Computed values

Rb₂CuCoCl₆ [P4/mmm]
functional: r2SCAN+U+rVV10
formation energy from the elements: -1.45 eV/atom